DFT results

## clean β2(2×4)-reconstructed GaAs(001), reaction Sb(CH3)3(g) → Sb(CH3)2* + CH3* (dissociative adsorption; Sb(CH3)2 goes to the As atom and CH3 to the Ga atom) at a threefold atom at the trench's edge and the dimer atom that it bears (bare Ga and bare As), 2.55 nm² supercell
transition-state theory on r2SCAN+rVV10 results
remark: this method missed its lab check on barriers; a higher saddle may lie on the way; a lower path may exist
log10 of the rate in s⁻¹ per unoccupied site for gas-phase reactant at 1 Torr crossing the barrier at 400 °C: -4.4
log10 of the rate in s⁻¹ per unoccupied site for gas-phase reactant at 1 Torr crossing the barrier at 550 °C: -3.5
log10 of the rate in s⁻¹ per unoccupied site for gas-phase reactant at 1 Torr crossing the barrier at 700 °C: -2.9
log10 k (s⁻¹) for barrier crossing from the adsorbed state, 400 °C: -0.7
log10 k (s⁻¹) for barrier crossing from the adsorbed state, 550 °C: 1.6
log10 k (s⁻¹) for barrier crossing from the adsorbed state, 700 °C: 3.3

## Ge(100)-2×1 with the dangling bond of every dimer atom saturated by one H, etch step (*Ge)2(*GeH)GeBr + HF(g) → (*Ge)2GeBrF + *GeH2 (HF breaking the Ge-Ge dimer bond), cell area 1.28 nm²
transition-state theory on RPBE//r2SCAN+rVV10 results
remark: r2SCAN+rVV10 missed its lab check on barriers
log10 of the forward rate per vacant site (s⁻¹) from the gas at a reactant partial pressure of 1 Torr and 25 °C: -22.7
log10 of the forward rate per vacant site (s⁻¹) from the gas at a reactant partial pressure of 1 Torr and 250 °C: -11.6
log10 of the forward rate per vacant site (s⁻¹) from the gas at a reactant partial pressure of 1 Torr and 600 °C: -5.5